First-principles data

Formula & Space group & System & Functional & Remark & Result \\
\hline
Ir₃Rh & Pm-3m & (111) surface plane, slab thickness = 8.8 Å & PBEsol & doubtful & electronic density of states near the Fermi level (within about 0.2 eV) 1.137 states/eV per atom \\
KLiSO₄ & P6₃ & substitutional N on the O site (2-fold site), on 1 of 24 sublattice sites & r2SCAN & - & net μ_spin per cell 1 μB; largest single-site spin moment (m_max) 0.487 μB \\
MnFePt₂Ni₁₂ & P4/mmm & neutral Ni-site vacancy (next to 2 Fe, 8 Ni and 2 Pt), supercell size: 32 atoms & PBEsol & - & average outward movement of the atoms coordinating the defect site -0.023 angstrom; largest host-atom relaxation distance 0.062 angstrom \\
NbTi₂Si₂C₅ & P3m1 & neutral C antisite on the Si site (site 1 of 2), supercell size: 30 atoms & HSE06 & - & electronic density of states near the Fermi level (within about 0.4 eV) 0.222 states/eV per atom \\
Mg2NiSi & P63/mmc & (10-10) surface, 7.1 Å film & r2SCAN & - & work function 3.51 eV \\
Sc6P3As2Sb & C2/m & neutral P vacancy (site 2 of 2), 36-atom cell & vdW-DF2 & - & electronic density of states near the Fermi level (within about 0.4 eV) 0.256 states/eV per atom \\
Pb3CdSSe3 & Imm2 & - & HSE06 & - & theoretical minimum direct band gap 1.584 eV; harmonic average of the effective mass of holes over crystal directions 0.224 m_0 \\
Au₂PdSn & I-4m2 & (100) surface plane, slab thickness = 6.1 Å & r2SCAN+SOC & - & specific surface energy 0.95 J/m² \\
NbMnIrAl & F-43m & - & MS-B86bl & doubtful: it includes the strain energy of another functional's geometry & formation enthalpy -0.61 eV atom⁻¹ \\
lakargiite (CaZrO₃) & - & substitutional Rh on the Ca site, on 1 of 8 sublattice sites & PBEsol & - & net μ_spin per cell 3 μB; largest single-site spin moment (m_max) 1.954 μB \\
TiNbMo₂Al₁₂ & I4/mmm & - & r2SCAN & - & a 5.378 angstrom; length of lattice vector c 16.85 angstrom \\
Zr₃Ni₂PdAl₃ & P-62m & - & PET-OMat-S (machine-learned potential) & - & formation enthalpy -0.68 eV atom⁻¹ \\